A (110)-oriented surface of Ta4GaB (P4/nbm) was studied in r2SCAN, where its surface energy equals 3.18 J/m². Within r²SCANh, La7RhTi8Sb8O48 (P312) is found to have a density of 5.67 g/cm³ and an energy above competing phases of 47 meV/atom. Within HSE06, PbCd2Cl6 (P-31m) is found to have a calculated band gap of 4.50 eV. Within r²SCAN+rVV10, YZn3Ga (I4mm) is found to have a shear modulus of 51 GPa and a Young's modulus of 128 GPa. SmGaTe2 (P2_1/m) was studied in HSE06+D3 (remark: 4f levels left out), where its calculated least direct gap equals 1.23 eV and its calculated band gap with spin-orbit coupling equals 1.08 eV. A F interstitial defect (F_i) in HfTi2N4 (Cmcm) was studied in r2SCAN (remark: with one N atom pushed out of its site), where its volume that one added F atom takes up equals 10.0 Å³. The (01-18) surface of Zr3NbC4 (R-3m) was studied in PBEsol, where its surface energy equals 1.68 J/m². Within r2SCAN, Ti2GaO (P6_3/mmc) is found to have a shear modulus of 91 GPa and a Young's modulus of 230 GPa. Within r²SCAN+rVV10, ordered MgSe0.8S0.2 (R-3m) is found to have a density of 3.96 g/cm³, an energy above competing phases of 8 meV/atom and a cohesive energy of 3.81 eV/atom. Within derived from a search for surface states (r²SCAN), wurtzite-derived Zn2PN3 is found to have a share of the crystal's semilocal gap that the face keeps of 94 %. Within r2SCAN, a (100)-oriented surface of Er4Sb3Se (I4/mmm) (remark: on (100), next to Er and Sb) is found to have a barrier to splitting adsorbed H2 in r2SCAN of 1.52 eV, a barrier to splitting gaseous H2 in r2SCAN of 1.307 eV and a transition-state energy for splitting H2 in r2SCAN of 1.31 eV. ordered HgSe0.75S0.25 (P-4m2) was studied in r2SCAN, where its bulk modulus equals 49 GPa. Within the study of a defect (r²SCAN, against HSE06's band edges), Rh on Zr's site in ZrW2O8 (P213) is found to have a defect's formation energy in mid-gap, under the growth that favours it of 1.20 eV. Within r²SCANh, Ca15CdGe16O48 (Cm) is found to have a net moment of 0.00 μB per atom. Within r2SCAN, the (31-4) surface of Cu2RhO5 (C2/c) is found to have a surface energy of 1.04 J/m². Within r²SCAN+rVV10, Zn2InGaO5 (P63/mmc) is found to have a net moment of 0.00 μB per atom. Within r2SCAN, Ba4SnRu3O12 (R-3m) is found to have a calculated band gap of 0.46 eV. A neutral Co vacancy in CoPt3 (Pm-3m) was studied in r2SCAN, where its change of the net moment by a vacancy equals -3.36 μB. A (10-1)-oriented surface of Sr2MgTeO6 (C2/m) was studied in r2SCAN, where its surface energy equals 1.42 J/m². Mg2BN2Br (C2/c) was studied in r²SCAN+rVV10, where its depth of the self-trapped hole's level equals 0.91 eV and its hole self-trapping energy equals 0.292 eV. Y8V7MoO32 (I-4) was studied in B3LYP, where its energy of formation equals -3.25 eV per atom. Within r²SCAN+rVV10, Li3Ni4SbO8 (C2/m) is found to have a largest atomic moment of 1.63 μB, a magnetisation of 0.32 T and a lead of parallel spins over the best other order of -79 meV per magnetic atom. Within r²SCANh, Ba8TaNb15O48 (Cm) is found to have a calculated band gap of 3.54 eV. A (110)-oriented surface of Cu5Au4 (I4/mmm) was studied in r2SCAN, where its adsorption energy of whole H2O in r2SCAN equals -0.38 eV.